GGA-PBEsol run on rhombohedral BeMg₃S₂Se₂ [R3m], -2.25% isotropic strain within the (10-10) plane finished: electron band mass = 0.25 mₑ
r²SCAN run on tetragonal CdHfN₂ [I4₁/amd] finished: electron band mass = 0.23 mₑ
r2SCAN+rVV10 run on triclinic C₂₂H₂₄Te₄ [P-1] (remark: doubtful) finished: electron band mass = 3.97 mₑ
SG4 run on KBa2BiO5 [Immm], -0.5% biaxial strain in the (010) plane finished: electron band mass = 0.75 mₑ